First-principles data

Calculations on substitutional C on the Si site near the SiO$_2$/4H-SiC(1-100) interface (2.0 Å into the 4H-SiC from interface 1, at a site bonded to 4 C) with HISS (remark: one site in one model; one charge is only metastable; includes a wider rearrangement of the stack; the same calculation in HSE06 missed its lab check) yield a defect level (+2/+1) above E$_V$ of 4H-SiC of -0.91 eV.